monoclinic MoPdBa2Te4 [No. 11] by r2SCAN -> magnetization M 0.00 μ_B/atom
orthorhombic ZnCu2O2 [No. 18] by r2SCAN -> magnetization M 0.00 μ_B/atom
monoclinic MoVTi2Te5 [No. 11] by r²SCAN+rVV10 (remark: the magnetic order is undecided) -> magnetization M 0.06 μ_B/atom
orthorhombic Ti5B9C [No. 38] by r2SCAN -> magnetization M 0.00 μ_B/atom